Q: What does ωB97M-V//ωB97X-D3(BJ) give for the gas-phase unimolecular decomposition of the AlCl(NH2) cation to Al(NH2) + Cl⁺ (remark: not checked against measurements)?
A: The dissociation energy at 0 K is 8.99 eV.

Task: estimate the ωB97M-V//ωB97X-D3(BJ) result for the gas-phase dissociation Ti(OiPr)⁺ → Ti + OiPr⁺ (rearranged) (remark: not checked against measurements; a ground state's spin is unsure).
Answer: dissociation energy at 0 K 3.52 eV

Task: estimate the ωB97M-V//ωB97X-D3(BJ) result for OAc neutral loss (In(OAc)3⁻ → In(OAc)2⁻, gas phase) (remark: not checked against measurements).
Answer: dissociation energy at 0 K 2.47 eV

Q: What does ωB97M-V//ωB97X-D3(BJ) give for the breakup of the free negative ion AsOBr2⁻ into AsBr2⁻ and O fragments (remark: not checked against measurements; a ground state's spin is unsure)?
A: The dissociation energy at 0 K is 5.58 eV.